Simulation summary

rigid-ion Morse (force field) predicts that orthorhombic SrZrO3 in Imma has an energy relative to the Pm-3m structure of -16.94 meV/atom. PBE gives cubic Na3SI in Pm-3m (R32 phase prior to relaxation) an energy relative to the Pm-3m structure of 0.00 meV/atom. PBE predicts that cubic BaTiO3 in Pm-3m (starting symmetry: Pmmm) has an energy relative to the Pm-3m structure of 0.00 meV/atom, a Poisson's ratio (Hill average) of 0.231, a longitudinal speed of sound in a polycrystal of 7.188 km/s, a transverse speed of sound in a polycrystal of 4.250 km/s and an elastic Debye temperature of 594.8 K. Experiment gives BaTiO3 (P4mm) a Poisson's ratio of 0.34 (296 K), a longitudinal speed of sound of 5.65 km/s (density 5.5 g/cm3) and a transverse speed of sound of 3160 m/s (298 K, poled ceramic, constant D (piezoelectrically stiffened)). r2SCAN predicts that wurtzite GaSb in P63mc (started as wurtzite) has an energy relative to the Pm-3m structure of -488.7 meV/atom. LAK gives tetragonal SrTiO3 in P4mm (remark: doubtful) an energy relative to the Pm-3m structure of -0.50 meV/atom. SevenNet-l3i5 (machine-learned potential) gives cubic perovskite BaZrO3 (input structure in space group R3m) an energy relative to the Pm-3m structure of 0.00 meV/atom. optB88-vdW gives simple cubic Sn (input structure in space group R-3m) (remark: doubtful) an energy relative to the Pm-3m structure of -14.01 meV/atom. r2SCAN predicts that tetragonal PbZrO3 in P4mm has an energy relative to the Pm-3m structure of -41.18 meV/atom. PET-MAD-S 1.6 (machine-learned potential) predicts that hexagonal WO3 in P6/mmm has an energy relative to the Pm-3m structure of -2.75 meV/atom. PBE predicts that PbHfO3 in P4mm has an energy relative to the Pm-3m structure of -27.59 meV/atom. SCAN predicts that YAP (YAlO3) (remark: doubtful: it includes the strain energy of another functional's geometry) has an energy relative to the Pm-3m structure of -117.3 meV/atom. PBE+rVV10L gives tetragonal perovskite SrSnO3 (remark: doubtful: it includes the strain energy of another functional's geometry) an energy relative to the Pm-3m structure of -37.65 meV/atom. PBE+D3 gives monoclinic As in C2/m (remark: doubtful) an energy relative to the Pm-3m structure of 3.97 meV/atom. LDA gives S in P3221 (remark: doubtful: it includes the strain energy of another functional's geometry) an energy relative to the Pm-3m structure of -290.9 meV/atom. MACE-MPA-0 (machine-learned potential) gives cubic ReO3 in Pm-3m (started as Im-3) an energy relative to the Pm-3m structure of 0.00 meV/atom. PBE predicts that tetragonal LaAlO3 in I4/mcm has an energy relative to the Pm-3m structure of -6.43 meV/atom.